Within r2SCAN, tetragonal Y2MgSi2 (P4/mbm) (remark: metallic, and in good metals electrons carry most of the heat) is found to have a bulk over shear modulus of 1.25, a longitudinal sound speed of 6.52 km/s, a transverse sound speed of 4.06 km/s, a mean sound speed of 4.48 km/s, a Debye temperature of 477 K and a minimum lattice thermal conductivity of 1.0 W/(m K).
Within r2SCAN, orthorhombic Ba2CaPd3O6 (Fmmm) is found to have a bulk over shear modulus of 3.56, a longitudinal sound speed of 4.30 km/s, a transverse sound speed of 1.94 km/s, a mean sound speed of 2.19 km/s, a Debye temperature of 260 K and a minimum lattice thermal conductivity of 0.73 W/(m K).